Simulation summary

NaZn2 [P6/mmm] | PBE+D3(BJ) | lowest zone-center optical phonon frequency (negative if imaginary) 68.52 cm⁻¹
magnesium germanium nitride (MgGeN2) [P3m1], ε = +3% along [0001], all other strain components zero | PBEsol | lowest zone-center optical phonon frequency (negative if imaginary) 153.5 cm⁻¹
NbVTa2O10 [Amm2], pressurized to 5 GPa | PBE0 | calculated lowest direct bandgap 4.201 eV
Ni5Ti [F-43m] | EAM (force field) | isotropic shear modulus μ (Hill approximation) 60.96 GPa | Hill Young's modulus EH 158.8 GPa | elastic tensor component C11 203.6 GPa | elastic tensor component C12 98.92 GPa | elastic tensor component C44 67.48 GPa | ν_VRH 0.302
AlNi2As [Pmn2_1], +1.6% biaxial strain in (001), no Poisson relaxation | PBE | average nearest-neighbour interatomic distance 2.390 Å | shortest Al nearest-neighbour distance 2.416 Å | maximum distance from Al to its first-shell neighbors 2.871 Å
Nb2HfN3 [Immm], at 3 GPa | PBEsol | calculated band gap Eg 0.00 eV
KNbO3 [Amm2], started as Pm | B3PW91 | calculated lowest direct bandgap 4.653 eV
Pb4S2SeTe [R3m], -1% (0001) biaxial strain | PBE | a-axis lattice constant 4.337 Å | c-axis lattice parameter 43.40 Å | ρ 7.748 g/cm^3 | average nearest-neighbour interatomic distance 3.056 Å | shortest Pb nearest-neighbour distance 3.008 Å | maximum distance from Pb to its first-shell neighbors 3.240 Å
AlAu [Pm-3m] | PBEsol | volume per atom 16.0 Å3/atom
In2SeS, 2D sheet | LDA | calculated band gap Eg 1.79 eV
Fe5CuSe6 [R-3] | r²SCAN | calculated band gap Eg 0.00 eV
Ni20MnSc2C6 [Fm-3m] | PBE | enthalpy of formation -0.03 eV per atom